First-principles data

According to WC, Mg3HfTiMnN6 (C2) (remark: doubtful) has an electron effective mass of 0.44 m_0.
At the HSE06 level, a Ga atom occupying a Mn lattice site in La3MnAlS7 (P63) (1 in 4) (remark: not the ground state; doubtful) shows a calculated maximum bandgap in the neighbourhood of the Fermi energy of 1.560 eV.
According to rev-vdW-DF2, a sheet of Pt3Sn2SeS9 (Cm) (2 layers) (remark: doubtful) has an ionization potential (IP) of 6.0 eV.
At the r2SCAN+SOC level, InAl2NP2 (I-4m2) shows an average volume per atom of 18 A^3/atom.
At the TASK level, a W atom occupying a Mo lattice site (site 1 of 2) in alpha-nickel molybdate (25% W) shows a total spin magnetic moment of the cell of 7.999 μB and a largest on-site spin moment of 1.699 μB.
At the r2SCAN level, a neutral Bi-on-La antisite in BaLaNiBiO6 (Cm) (40-atom cell, from the pure elements) shows an E_f of 6.4 eV.
According to LAK, the (001) facet of Pb2CdS3 (Immm) (6.1 Å film) (remark: doubtful: it includes the strain energy of another functional's geometry) has a surface formation energy of 0.5 J/m^2.
According to LDA, the (10-10) facet of Y2Ni3Cu (P63/mmc) (8.8 Å film) has a work function φ of 3.3 eV.